## CdPdF$_6$ (R$\bar{3}$), self-trapped hole (STH)
DFT (r2SCAN) results
trapping energy: 0.60 eV
level above valence band: 1.39 eV
distortion energy: 0.79 eV
hopping barrier: 0.19 eV

## wurtz-kesterite Li$_2$ZnSnSe$_4$, small electron polaron
DFT (r2SCAN) results
trapping energy: 0.13 eV
level below conduction band: 0.69 eV
distortion energy: 0.56 eV

## CdGaSbSe (R3m), self-trapped electron
r2SCAN+rVV10 results
remark: no self-trapped carrier was found
trapping energy: 0.00 eV

## Mg$_2$ZnTe$_3$ (Cc), self-trapped hole (STH)
r2SCAN+rVV10 results
remark: no self-trapped carrier was found
trapping energy: 0.00 eV

## potassium metatitanate (Cmcm), small electron polaron
DFT (r2SCAN) results
trapping energy: 0.59 eV
level below conduction band: 1.58 eV
distortion energy: 0.99 eV

## chalcopyrite beryllium silicon nitride (I$\bar{4}$2d), small electron polaron
DFT (r2SCAN) results
remark: no self-trapped carrier was found
trapping energy: 0.00 eV

## bulk Janus 2H-molybdenum sulfide selenide, self-trapped hole (STH)
r2SCAN+rVV10 results
remark: no self-trapped carrier was found
trapping energy: 0.00 eV

## Mg$_4$Se$_3$S (Pmn2$_1$), self-trapped hole (STH)
r2SCAN+rVV10 results
trapping energy: 0.28 eV
level above valence band: 1.62 eV
distortion energy: 1.34 eV
hopping barrier: 0.28 eV

## CdZn$_3$Te$_4$ (P$\bar{4}$3m), self-trapped hole (STH)
r2SCAN+rVV10 results
remark: no self-trapped carrier was found
trapping energy: 0.00 eV

## kyanite-type Al$_2$GeO$_5$, self-trapped hole (STH)
DFT (r2SCAN) results
trapping energy: 0.68 eV
level above valence band: 1.89 eV
distortion energy: 1.21 eV
hopping barrier: 0.42 eV

## C$_{18}$H$_{15}$CrNO$_3$ (P$\bar{1}$), small electron polaron
r2SCAN+rVV10 results
trapping energy: 0.10 eV
level below conduction band: 0.33 eV
distortion energy: 0.23 eV

## Zn3Se2S (Cc), self-trapped electron
DFT (r2SCAN) results
remark: no self-trapped carrier was found
trapping energy: 0.00 eV

## lanthanum oxysulfate (C2/c), self-trapped hole (STH)
DFT (r2SCAN) results
trapping energy: 0.76 eV
level above valence band: 2.12 eV
distortion energy: 1.36 eV

## Te$_2$O$_3$F$_2$ (P$\bar{1}$), small electron polaron
r2SCAN+rVV10 results
trapping energy: 0.79 eV
level below conduction band: 2.72 eV
distortion energy: 1.93 eV
hopping barrier: 0.55 eV

## Ba$_2$GeP$_2$ (P2$_1$/c), self-trapped hole (STH)
r2SCAN+rVV10 results
remark: no self-trapped carrier was found
trapping energy: 0.00 eV

## TlDySe2 (R-3m), self-trapped electron
r2SCAN+rVV10 results
remark: no self-trapped carrier was found
trapping energy: 0.00 eV

## MgHgSe$_2$ (P3m1), self-trapped hole (STH)
r2SCAN+rVV10 results
remark: no self-trapped carrier was found
trapping energy: 0.00 eV

## CaIn2O4 (Fd-3m), self-trapped electron
DFT (r2SCAN) results
remark: no self-trapped carrier was found
trapping energy: 0.00 eV

## KAuSe (Cmcm), self-trapped hole (STH)
r2SCAN+rVV10 results
remark: no self-trapped carrier was found
trapping energy: 0.00 eV

## W$_3$Se$_4$S$_2$ (P$\bar{6}$m2), small electron polaron
r2SCAN+rVV10 results
remark: The perfect crystal gains by a distortion that a defect or a carrier set off in another calculation, so it is probably unstable at 0 K, and these numbers are for the undistorted form; no self-trapped carrier was found
trapping energy: 0.00 eV

## Er$_3$CuSnS$_7$ (P6$_3$), small electron polaron
DFT (r2SCAN) results
trapping energy: 0.24 eV
level below conduction band: 0.80 eV
distortion energy: 0.56 eV

## aluminum nitride, self-trapped hole (STH)
DFT (r2SCAN) results
remark: no self-trapped carrier was found
trapping energy: 0.00 eV

## potassium beryllium phosphate (Pna2$_1$), self-trapped hole (STH)
DFT (r2SCAN) results
trapping energy: 0.92 eV
level above valence band: 2.52 eV
distortion energy: 1.60 eV

## Ag$_3$PSe$_4$ (Pmn2$_1$), self-trapped hole (STH)
DFT (r2SCAN) results
remark: no self-trapped carrier was found
trapping energy: 0.00 eV